DFT results

Q: What does r2SCAN meta-GGA give for Ti2GeO2 [Pmmn] (remark: the magnetic order is undecided)?
A: The largest atomic moment is 0.37 μB, the magnetisation is 0.00 T, the size of the spin polarisation at Fermi level is 0.00 % and the lead of parallel spins over the best other order is -3 meV per magnetic atom.